PBEsol run on Cu_4/TiC(100) (clean surface), most stable configuration found, no reaction with the surface (remark: the same calculation in r2SCAN+rVV10 missed its lab check) finished: binding energy per atom against isolated adatoms (positive if bound) = 0.75 eV, energy to detach one atom as an isolated adatom = 1.17 eV, energy per atom relative to the bulk metal = 0.70 eV, binding energy per atom against free atoms (positive if bound) = 3.38 eV, energy to split into adsorbed clusters of 2 and 2 atoms = 1.56 eV
r2SCAN+rVV10 run on Ir6 cluster on freestanding monolayer MoS₂ with one in 16 top S atoms missing, most stable configuration found, no reaction with the surface (remark: this method missed its lab check; each separated part has a vacancy of its own) finished: binding energy per atom against isolated adatoms (positive if bound) = -0.21 eV, energy to split into adsorbed clusters of 4 and 2 atoms = -0.51 eV, energy to split into adsorbed clusters of 3 and 3 atoms = -0.54 eV
HSE06+D3(BJ)//r2SCAN+rVV10 run on Al_2/InP(110) (clean surface), most stable configuration found, no reaction with the surface (remark: the same calculation in r2SCAN+rVV10 missed its lab check; may include a change of the surface itself; the flat form isn't level) finished: binding energy per atom against isolated adatoms (positive if bound) = 0.17 eV, energy to detach one atom as an isolated adatom = 0.33 eV
PBEsol run on a 6-atom Mn cluster on Cu(111), lowest form found, unreacted with the surface (remark: the same calculation in r2SCAN+rVV10 missed its lab check) finished: binding energy per atom against isolated adatoms (positive if bound) = 0.45 eV, energy to detach one atom as an isolated adatom = 0.69 eV, binding energy per atom against free atoms (positive if bound) = 3.30 eV, energy to split into adsorbed clusters of 4 and 2 atoms = 1.30 eV, energy to split into adsorbed clusters of 3 and 3 atoms = 1.22 eV
r2SCAN+rVV10 run on Rh6 cluster on Ru(0001), most stable configuration found, no reaction with the surface (remark: this method missed its lab check; the program warned about an electronic state) finished: binding energy per atom against isolated adatoms (positive if bound) = 0.51 eV, energy to detach one atom as an isolated adatom = 0.91 eV, energy per atom relative to the bulk metal = 0.37 eV, binding energy per atom against free atoms (positive if bound) = 5.42 eV, energy to split into adsorbed clusters of 3 and 3 atoms = 1.31 eV
PBEsol run on Co_2 cluster supported on a WS₂ monolayer, most stable configuration found, no reaction with the surface (remark: the same calculation in r2SCAN+rVV10 missed its lab check; rests on an intact structure that is metastable against reacting with the surface) finished: binding energy per atom against isolated adatoms (positive if bound) = 0.30 eV, energy to detach one atom as an isolated adatom = 0.61 eV, energy per atom relative to the bulk metal = 2.35 eV, binding energy per atom against free atoms (positive if bound) = 3.47 eV
rev-vdW-DF2 run on 1T-HfS₂-monolayer-supported Mo2 cluster, most stable configuration found, no reaction with the surface (remark: the same calculation in r2SCAN+rVV10 missed its lab check; rests on an intact structure that is metastable against reacting with the surface) finished: binding energy per atom against isolated adatoms (positive if bound) = -0.30 eV, energy to detach one atom as an isolated adatom = -0.60 eV, energy per atom relative to the bulk metal = 2.98 eV, binding energy per atom against free atoms (positive if bound) = 3.78 eV
r2SCAN+rVV10 run on 2-atom Mo nucleus on low-cristobalite SiO₂(101) covered with 4.9 NH₂ per nm², most stable configuration found, no reaction with the surface (remark: this method missed its lab check; may include a change of the surface itself; the surface is metastable, as it has a lower form) finished: binding energy per atom against isolated adatoms (positive if bound) = 1.42 eV, energy to detach one atom as an isolated adatom = 2.84 eV, energy per atom relative to the bulk metal = 4.04 eV, binding energy per atom against free atoms (positive if bound) = 1.95 eV
PBEsol run on Ta5 cluster on Al(111), most stable configuration found, no reaction with the surface (remark: the same calculation in r2SCAN+rVV10 missed its lab check; a larger cell may hold a lower, longer shape; rests on an intact structure that is metastable against reacting with the surface) finished: binding energy per atom against isolated adatoms (positive if bound) = 1.94 eV, energy to detach one atom as an isolated adatom = 2.31 eV, energy per atom relative to the bulk metal = 1.90 eV, binding energy per atom against free atoms (positive if bound) = 7.03 eV
r2SCAN+rVV10 run on Sb_6 on clean monoclinic HfO₂(-111), most stable configuration found, no reaction with the surface (remark: this method missed its lab check; a larger cell may hold a lower, longer shape) finished: binding energy per atom against isolated adatoms (positive if bound) = 1.34 eV, energy to detach one atom as an isolated adatom = 2.09 eV, binding energy per atom against free atoms (positive if bound) = 2.56 eV, energy to split into adsorbed clusters of 4 and 2 atoms = 1.04 eV, energy to split into adsorbed clusters of 3 and 3 atoms = 0.80 eV
r2SCAN+rVV10 run on a 4-atom In cluster on bare α-Al2O3(0001), lowest form found, unreacted with the surface (remark: this method missed its lab check; the flat form isn't level) finished: binding energy per atom against isolated adatoms (positive if bound) = 0.43 eV, energy to detach one atom as an isolated adatom = 0.90 eV, binding energy per atom against free atoms (positive if bound) = 2.22 eV, energy to split into adsorbed clusters of 2 and 2 atoms = 0.56 eV
r2SCAN+rVV10 run on Sb_6 cluster on the clean Ti-terminated TiN(111) surface, most stable configuration found, no reaction with the surface (remark: this method missed its lab check; a larger cell may hold a lower, longer shape; the slab's magnetism may be an artefact) finished: binding energy per atom against isolated adatoms (positive if bound) = -0.04 eV, binding energy per atom against free atoms (positive if bound) = 4.78 eV, energy to split into adsorbed clusters of 4 and 2 atoms = -0.37 eV, energy to split into adsorbed clusters of 3 and 3 atoms = -0.40 eV
PBEsol run on Mo_4/MgO(100) (clean surface), most stable configuration found, no reaction with the surface (remark: the same calculation in r2SCAN+rVV10 missed its lab check) finished: binding energy per atom against isolated adatoms (positive if bound) = 3.34 eV, energy to detach one atom as an isolated adatom = 4.94 eV, energy per atom relative to the bulk metal = 3.19 eV, binding energy per atom against free atoms (positive if bound) = 3.93 eV, energy to split into adsorbed clusters of 2 and 2 atoms = 3.72 eV
RPBE run on Ta6 cluster on Mo(110), most stable configuration found, no reaction with the surface (remark: the same calculation in r2SCAN+rVV10 missed its lab check) finished: binding energy per atom against isolated adatoms (positive if bound) = 0.64 eV, energy to detach one atom as an isolated adatom = 1.03 eV, energy per atom relative to the bulk metal = 0.42 eV, binding energy per atom against free atoms (positive if bound) = 7.05 eV, energy to split into adsorbed clusters of 4 and 2 atoms = 0.99 eV, energy to split into adsorbed clusters of 3 and 3 atoms = 1.21 eV
rev-vdW-DF2 run on 1T-SnS₂-monolayer-supported Ru3 cluster, most stable configuration found, no reaction with the surface (remark: the same calculation in r2SCAN+rVV10 missed its lab check; a much lower form may have been missed; rests on an intact structure that is metastable against reacting with the surface; its magnetic state differs between methods; the flat form isn't level) finished: binding energy per atom against isolated adatoms (positive if bound) = -0.65 eV, energy to detach one atom as an isolated adatom = 0.35 eV, energy per atom relative to the bulk metal = 2.15 eV, binding energy per atom against free atoms (positive if bound) = 5.01 eV
r2SCAN+rVV10 run on Au_6 on clean tetragonal W₂N(001) (β-Mo₂N structure), most stable configuration found, no reaction with the surface (remark: this method missed its lab check; the slab's magnetism may be an artefact; the surface is metastable, as it has a lower form; the flat form isn't level) finished: binding energy per atom against isolated adatoms (positive if bound) = -0.05 eV, energy to detach one atom as an isolated adatom = -0.46 eV, energy per atom relative to the bulk metal = -0.35 eV, binding energy per atom against free atoms (positive if bound) = 4.17 eV, energy to split into adsorbed clusters of 4 and 2 atoms = 0.89 eV, energy to split into adsorbed clusters of 3 and 3 atoms = 0.68 eV